formula  space group  functional  remark  share of the Fermi surface area (closed electron pockets) [%]  share of the Fermi surface area (open sheets) [%]  share of the Fermi surface area (closed hole pockets) [%]
hafnium osmium germanide (HfOsGe)  P6̄2m  r²SCAN  not checked against measurements; the lattice has imaginary phonons at 295 K in one or more functionals  25  66  8